Calculated properties

CaMgSi2O6 in non-crystalline form, one Ar atom, most stable site in a single supercell, center 2.65 Å from the nearest unperturbed host atom, shortest guest–host distance d(Ar–Ca) = 2.78 Å, static / r2SCAN+rVV10 (remark: a learned potential made the glass) / Ar Bader charge: -0.02 e / max. glass-atom displacement: 0.19 Å / strain energy E_strain of the host glass: 0.18 eV
Ta3N5 in non-crystalline form, one Ar atom, most stable site in a single supercell, center 2.13 Å from the nearest unperturbed host atom, shortest guest–host distance d(Ar–N) = 2.63 Å, static / r2SCAN+rVV10 (remark: a learned potential made the glass) / Ar Bader charge: -0.05 e / max. glass-atom displacement: 0.51 Å / strain energy E_strain of the host glass: 0.54 eV